DFT results

DFT (r2SCAN) run on non-crystalline InGaZnO₄ formed by cooling at 270 kelvin per picosecond, Ga atom (bonded to 4 O; 3.78 Å from the defect) at an O vacancy (charge 0; the missing O was bonded to 1 In, 1 Ga and 2 Zn; nearest metals Ga at 1.5 Å, In at 1.9 Å, Zn at 2.2 Å, Zn at 2.5 Å and In at 3.5 Å) (remark: such values missed their lab check; a learned potential made the glass; the sign means little, as η is near 1) finished: C_Q(⁷¹Ga) = -15.4 MHz, η (EFG) = 0.90
detailed balance with unit sticking on rev-vdW-DF2 run on Si₃H₈ adsorbate on the Si/Ti-terminated Ti₅Si₃(0001) facet (remark: this method missed its lab check on binding energies; the program warned about an electronic state) finished: base-10 logarithm of the desorption rate constant in s⁻¹ at 200 °C = -9.7, base-10 logarithm of the desorption rate constant in s⁻¹ at 300 °C = -4.9, base-10 logarithm of the desorption rate constant in s⁻¹ at 400 °C = -1.5
optB88-vdW//r2SCAN+rVV10 run on native copper oxide modeled as Cu₂O(100) with 5.6 bridging OH nm⁻², reaction [C5H7O2]* + MoCl5 → Cl* + [C5H7O2]MoCl4* at a full inhibitor layer of acetylacetone (enol) (bound by Hacac + OH* → C5H7O2* + H2O; 2.8 per nm²), less one molecule per cell,, 1.43 nm² cell (remark: not checked against measurements; its electronic state is in doubt; other bonds change too) finished: reaction energy before product desorption, relative to the separated reactants = -1.20 eV
DFT (r2SCAN) run on fcc Rh(111)/S/fcc Rh(111) junction with 7.1 S atoms per nm², listed from the bottom up, close-packed rows parallel, the two leads twinned (remark: an idealized interface) finished: Bader charge transfer per unit area, S (positive when the S donates electrons) = -2.6 e/nm²